Calculated properties

According to r2SCAN+rVV10, a surface O atom (bonded to 2 Ga, and to Zn of the adsorbate; 0.1 Å below the adsorbate-free surface's top heavy atom) beside reacted ZnEt2 (split into C2H5Zn (on Ga and O) and C2H5 (on Ga)) on bare β-Ga2O3(010) (coverage 0.73 per nm²) (remark: the surface is metastable, as it has a lower form; other products may be lower) has a smallest bonded O–Ga distance of 1.89 Å, a max. O-Ga bond distance of 1.90 Å and an O–Zn bond length to the adsorbate of 1.88 Å.